DFT results

According to r²SCAN, monoclinic La-Ru-Ir compound La8Ru3Ir in Cm has a resistivity times mean free path along worst axis of 57.4 ×10⁻¹⁶ Ω m².
At the HSE06 level, Fe4Rh2Pd2Pt in C2/m shows a calculated band gap of 0.0 eV.